We ran optB88-vdW//rev-vdW-DF2 on F atom adsorbed on the Ir(111) surface (remark: the same calculation in rev-vdW-DF2 missed its lab check on binding energies) and found that its harmonic free energy of adsorption at 10 Pa (200 °C) is -2.62 eV, its harmonic free energy of adsorption at 10 Pa (300 °C) is -2.42 eV and its harmonic free energy of adsorption at 10 Pa (400 °C) is -2.22 eV.
When CHCCHO* on Cu(111) is calculated with rev-vdW-DF2 (remark: this method missed its lab check on binding energies), the harmonic free energy of adsorption at 10 Pa (200 °C) is -0.39 eV, the harmonic free energy of adsorption at 10 Pa (300 °C) is -0.11 eV and the harmonic free energy of adsorption at 10 Pa (400 °C) is 0.18 eV.